Computed values

1. Ni4Ir3 in I4/mmm: r²SCAN computed band gap 0.00 eV
2. Ba₂Ca₂As₂O in I4/mmm, #139: r²SCAN total magnetic moment per atom 0.00 Bohr magnetons per atom
3. bismuth gallium oxide (BiGaO₃) in Pcca, #54: r2SCAN+rVV10 total magnetic moment per atom 0.00 Bohr magnetons per atom
4. scheelite ZrGeO₄: HSE computed band gap 5.75 eV
5. ScAl(BO₃)₂ in R3̄, #148: HSE computed band gap 6.44 eV
6. lanthanum indium sulfide (LaIn₃S₆) in P2₁/m, #11: r²SCAN B_0 68 GPa
7. lithium calcium iodide (Li₂CaI₄) in Cmmm, #65: the RPA on formation and cohesion (on r2SCAN's orbitals) RPA formation energy -1.60 eV atom⁻¹, atomisation energy per atom within the random phase approximation (RPA) 2.90 eV atom⁻¹
8. CaSbS₂I in C2/m, #12: r2SCAN+rVV10 V/N 28.3 Å^3/atom
9. iron oxide (Fe₃O₄) in Cmcm, #63, start: HSE06: DFT (HSE06) HSE06 band gap before the G0W0 quasiparticle correction 1.61 eV
10. Na3Au3Sb2 in R-3m: r2SCAN+rVV10 total magnetic moment per atom 0.00 Bohr magnetons per atom
11. CrOF in Pmmn, #59: the RPA on the spins' coupling (on r2SCAN+U's orbitals) (remark: too small to rank the orders) E_AFM − E_FM (RPA) -1 meV per magnetic atom
12. verneite (Na₂Ca₃Al₂F₁₄): r²SCAN modulus of rigidity (G) 29 GPa, elastic modulus (E) 76 GPa
13. manganese nitride (Mn₃N) in P6₃22, #182: r²SCAN V/N 11.8 Å^3/atom
14. mercury bismuth arsenide (HgBiAs) in C2/m, #12, (110) surface: r2SCAN+rVV10 workfunction 4.18 eV
15. rubidium sodium phosphide (Rb₂NaP) in P6₃/mmc, #194: HSE computed direct band gap 0.90 eV
16. titanium niobium boride (TiNbB₃) in Cmcm, #63: r2SCAN+DMFT at 600 K with a fixed double counting, paramagnetic energy gap from paramagnetic DMFT 0.0 eV, m*/m_DFT from DMFT 1.09, DMFT electronic specific heat coefficient per formula unit 1.7 mJ/(mol K²), largest single-axis instantaneous local moment from dynamical mean-field theory 1.68 μB, maximum single-axis long-lived local moment of the paramagnetic phase from DMFT 0.05 μB
17. CuZnCr4Se8 in F-43m: r²SCAN computed band gap 0.00 eV
18. titanium platinum silicide (TiPtSi) in Pnma, #62: r²SCAN theoretical density 10.17 g/cm³, energy relative to the most stable decomposition products -128 meV per atom, crystal binding energy relative to isolated atoms 6.08 eV atom⁻¹, density of states at the Fermi level 0.14 per eV per atom
19. Eu-Au-Ga compound EuAuGa in Pnma, #62: r²SCAN total magnetic moment per atom 0.00 Bohr magnetons per atom
20. yttrium technetium iodide (YTcI) in R3̄m, #166: r²SCAN total magnetic moment per atom 0.00 Bohr magnetons per atom
21. (010)-oriented Co₂PS₃ surface in P2₁, #4: r²SCAN surface energy σ 0.76 J m⁻²
22. nchwaningite (Mn₂SiO₃(OH)₂·H₂O): r2SCAN+U+rVV10 maximum local magnetic moment 4.21 μB, net magnetization 0.00 T, energy advantage of parallel spin alignment over the best alternative arrangement -18 meV per magnetic atom
23. Zr-Ir-Zn compound ZrIrZn in Cmcm, #63: r²SCAN theoretical density 11.32 g/cm³, energy relative to the most stable decomposition products -118 meV per atom, crystal binding energy relative to isolated atoms 5.56 eV atom⁻¹, density of states at the Fermi level 0.36 per eV per atom
24. NdTiGe in P4/nmm, (001) surface: r²SCAN workfunction 2.62 eV